| Formula | Space group | System | Functional | Total magnetic moment per atom [μB per atom] |
|---|---|---|---|---|
| trigonal F6LiRu | P312 | -1.2% biaxial strain in the (0001) plane | r²SCAN-L | 0.38 |